First-principles data

Br3 F1 Rb4 (space group #221) by PET-OMAD-S (machine-learned potential) (remark: doubtful: the cell and its end members may not have kept one structure) => enthalpy of mixing ΔH_mix from the Fm-3m end members RbF and RbBr 89.00 meV per atom